Calculated properties

crystal  space group  theory  remark  ΔEf [eV per atom]
Ta2MoIr  Fm-3m  rVV10  -  -0.4
CdPd2Zr  Fm-3m, No. 225  DFT-LDA  -  -0.6
Si3P4  P6_3/m, No. 176  DFT (r2SCAN)  -  0.1
HgPdTi4  P4/mmm, No. 123  SevenNet-l3i5 (machine-learned potential)  -  -0.3
ZrAu2Al  Fm-3m  DFT (r2SCAN)  -  -0.6
In7P5As2  R3m, No. 160  SCAN+rVV10  doubtful: it includes the strain energy of another functional's geometry  -0.3
MoCuAl  Fmmm  hybrid DFT (HSE06)  -  0.0
costibite cobalt sulfoantimonide  -  hybrid DFT (HSE06)  -  -0.4
InSc3B4  Pmmm, No. 47  DFT (r2SCAN)  -  -0.8
BaSr2Ga  P4mm  MS2  doubtful: it includes the strain energy of another functional's geometry  -0.2
zirconium tin carbide MAX phase  P6_3/mmc, No. 194  MS2  doubtful: it includes the strain energy of another functional's geometry  -0.9
SnGa4As2Se  I-42m, No. 121  SevenNet-l3i5+D3(BJ) (machine-learned potential)  -  -0.2